{"formula": "KMnBr3", "sg": "Pnma", "xc": "r2SCAN+U+rVV10, quasi-harmonic to first order", "orientation-averaged CLTE at 300 K calculated with r²SCAN+U [10⁻⁶/K]": 29.4, "r2SCAN+U Grüneisen parameter γ at 300 K": 1.46, "isochoric thermal pressure coefficient γV at 300 K from r2SCAN with a Hubbard U correction [MPa/K]": 2.08}
{"formula": "Cu3MgV4O14", "sg": "P1", "xc": "r2SCAN+U, quasi-harmonic to first order", "orientation-averaged CLTE at 300 K calculated with r²SCAN+U [10⁻⁶/K]": -1.2, "average linear CTE (300–1000 K, r2SCAN+U) [10⁻⁶/K]": 0.0, "r2SCAN+U Grüneisen parameter γ at 300 K": -0.10, "isochoric thermal pressure coefficient γV at 300 K from r2SCAN with a Hubbard U correction [MPa/K]": -0.24}
{"formula": "CrGeO4", "sg": "C2/m", "xc": "r2SCAN+U, quasi-harmonic to first order", "orientation-averaged CLTE at 300 K calculated with r²SCAN+U [10⁻⁶/K]": 5.5, "average linear CTE (300–1000 K, r2SCAN+U) [10⁻⁶/K]": 7.2, "r2SCAN+U Grüneisen parameter γ at 300 K": 1.208, "isochoric thermal pressure coefficient γV at 300 K from r2SCAN with a Hubbard U correction [MPa/K]": 3.70}
{"formula": "CaNiSi2O6", "sg": "C2/c", "xc": "r2SCAN+U, quasi-harmonic to first order", "orientation-averaged CLTE at 300 K calculated with r²SCAN+U [10⁻⁶/K]": 7.9, "average linear CTE (300–1000 K, r2SCAN+U) [10⁻⁶/K]": 9.36, "r2SCAN+U Grüneisen parameter γ at 300 K": 1.08, "isochoric thermal pressure coefficient γV at 300 K from r2SCAN with a Hubbard U correction [MPa/K]": 2.75}
{"formula": "PbNiF6", "sg": "R-3", "xc": "r2SCAN+U, quasi-harmonic to first order", "orientation-averaged CLTE at 300 K calculated with r²SCAN+U [10⁻⁶/K]": 21.7, "r2SCAN+U Grüneisen parameter γ at 300 K": 0.62, "isochoric thermal pressure coefficient γV at 300 K from r2SCAN with a Hubbard U correction [MPa/K]": 1.61, "αa(300 K) from r2SCAN+U [10⁻⁶/K]": 32.1, "b-axis thermal expansion coefficient at 300 K (r2SCAN+U) [10⁻⁶/K]": 32.1, "linear thermal expansion coefficient αc at 300 K calculated with r²SCAN+U [10⁻⁶/K]": 0.9}
{"formula": "Ba4Ag2O7", "sg": "P2_1/c", "xc": "r2SCAN+U, quasi-harmonic to first order", "orientation-averaged CLTE at 300 K calculated with r²SCAN+U [10⁻⁶/K]": 15.1, "average linear CTE (300–1000 K, r2SCAN+U) [10⁻⁶/K]": 16.1, "r2SCAN+U Grüneisen parameter γ at 300 K": 1.73, "isochoric thermal pressure coefficient γV at 300 K from r2SCAN with a Hubbard U correction [MPa/K]": 3.61}
{"formula": "Li4Cr5Ti3O16", "sg": "Cm", "xc": "r2SCAN+U, quasi-harmonic to first order", "orientation-averaged CLTE at 300 K calculated with r²SCAN+U [10⁻⁶/K]": 9.1, "average linear CTE (300–1000 K, r2SCAN+U) [10⁻⁶/K]": 11.1, "r2SCAN+U Grüneisen parameter γ at 300 K": 1.403, "isochoric thermal pressure coefficient γV at 300 K from r2SCAN with a Hubbard U correction [MPa/K]": 4.26}
{"formula": "SrBi3Fe3TiO12", "sg": "R3", "xc": "r2SCAN+U, quasi-harmonic to first order", "orientation-averaged CLTE at 300 K calculated with r²SCAN+U [10⁻⁶/K]": 8.3, "average linear CTE (300–1000 K, r2SCAN+U) [10⁻⁶/K]": 9.2, "r2SCAN+U Grüneisen parameter γ at 300 K": 1.00, "isochoric thermal pressure coefficient γV at 300 K from r2SCAN with a Hubbard U correction [MPa/K]": 2.71}
{"formula": "Na4NiO4", "sg": "P-1", "xc": "r2SCAN+U, quasi-harmonic to first order", "orientation-averaged CLTE at 300 K calculated with r²SCAN+U [10⁻⁶/K]": 20.5, "r2SCAN+U Grüneisen parameter γ at 300 K": 1.26, "isochoric thermal pressure coefficient γV at 300 K from r2SCAN with a Hubbard U correction [MPa/K]": 3.36}
{"formula": "Ba4Cu2O7", "sg": "P21/c", "xc": "r2SCAN+U, quasi-harmonic to first order", "orientation-averaged CLTE at 300 K calculated with r²SCAN+U [10⁻⁶/K]": 13.1, "average linear CTE (300–1000 K, r2SCAN+U) [10⁻⁶/K]": 14.2, "r2SCAN+U Grüneisen parameter γ at 300 K": 1.54, "isochoric thermal pressure coefficient γV at 300 K from r2SCAN with a Hubbard U correction [MPa/K]": 3.39}
{"formula": "Cr4SiS8", "sg": "F-43m", "xc": "r2SCAN+U, quasi-harmonic to first order", "orientation-averaged CLTE at 300 K calculated with r²SCAN+U [10⁻⁶/K]": 9.1, "average linear CTE (300–1000 K, r2SCAN+U) [10⁻⁶/K]": 10.1, "r2SCAN+U Grüneisen parameter γ at 300 K": 0.95, "isochoric thermal pressure coefficient γV at 300 K from r2SCAN with a Hubbard U correction [MPa/K]": 1.81}
{"formula": "Li11Mn13O32", "sg": "C2/m", "xc": "r2SCAN+U, quasi-harmonic to first order", "orientation-averaged CLTE at 300 K calculated with r²SCAN+U [10⁻⁶/K]": 10.2, "average linear CTE (300–1000 K, r2SCAN+U) [10⁻⁶/K]": 12.9, "r2SCAN+U Grüneisen parameter γ at 300 K": 1.08, "isochoric thermal pressure coefficient γV at 300 K from r2SCAN with a Hubbard U correction [MPa/K]": 3.28}